AlMgY (space group Imma, no. 74); DFT (r2SCAN); DOS within ~0.2 eV of EF 0.678 states/eV per atom; ħω_p (directional average) 4.038 eV; direction-averaged ρλ 15.41 10⁻¹⁶ Ω m²
Ca2Hf3O8 (space group C2/m, no. 12); DFT-PBEsol (remark: doubtful); hole effective mass (harmonic mean over directions) 1.852 m0
CrNa2Se4Ti (space group P2/m, no. 10); r²SCAN+SOC; magnetic moment 0.50 μB/atom
KSiH3 (space group P21/m), on the lattice of RbSiH3; DFT (LDA); calculated direct gap Eg,dir 2.092 eV
L12 GeNi3 (space group Pm-3m, no. 221), +0.8% uniaxial strain parallel to [111]; DFT (LDA); volume per atom 10.7 Å³/atom
PtTa2W (space group P4/mmm, no. 123); DFT (LDA); bulk modulus K 279 GPa
CsH6IrPb (space group P3m1, no. 156); DD-RSH-CAM; calculated band gap 3.72 eV
TaWPd6 (space group Cmmm); DFT-PBEsol; volume per atom 14.7 Å³/atom